First-principles data

CaZrV2O8 in I-4m2
functional: the Bethe-Salpeter equation for an X-ray absorption spectrum (on r²SCAN's bands)
remark: at one of O's 2 sites
BSE-calculated cross-section σ at the first peak of the oxygen K-edge NEXAFS spectrum: 2.00 Mb

PbFCl-type zirconium oxysulfide
functional: the Bethe-Salpeter equation for an X-ray absorption spectrum (on r²SCAN's bands)
BSE-calculated cross-section σ at the first peak of the oxygen K-edge NEXAFS spectrum: 2.37 Mb

tetragonal ZrPbO4 in I41/a, #88
functional: the Bethe-Salpeter equation for an X-ray absorption spectrum (on r²SCAN's bands)
BSE-calculated cross-section σ at the first peak of the oxygen K-edge NEXAFS spectrum: 1.55 Mb

Sc2GeO5 in C2/c
functional: the Bethe-Salpeter equation for an X-ray absorption spectrum (on r²SCAN's bands)
remark: at one of O's 5 sites
BSE-calculated cross-section σ at the first peak of the oxygen K-edge NEXAFS spectrum: 1.89 Mb

Zr3SiO8 in I-42m
functional: the Bethe-Salpeter equation for an X-ray absorption spectrum (on r²SCAN's bands)
remark: at one of O's 2 sites
BSE-calculated cross-section σ at the first peak of the oxygen K-edge NEXAFS spectrum: 1.37 Mb

orthorhombic TiLa2O5
functional: the Bethe-Salpeter equation for an X-ray absorption spectrum (on r²SCAN's bands)
remark: at one of O's 5 sites
BSE-calculated cross-section σ at the first peak of the oxygen K-edge NEXAFS spectrum: 1.95 Mb

KScH2As2O8 in C2/c
functional: the Bethe-Salpeter equation for an X-ray absorption spectrum (on r²SCAN's bands)
remark: at one of O's 4 sites
BSE-calculated cross-section σ at the first peak of the oxygen K-edge NEXAFS spectrum: 2.16 Mb

CeBi2O4Se in P4/mmm
functional: the Bethe-Salpeter equation for an X-ray absorption spectrum (on r²SCAN's bands)
BSE-calculated cross-section σ at the first peak of the oxygen K-edge NEXAFS spectrum: 1.09 Mb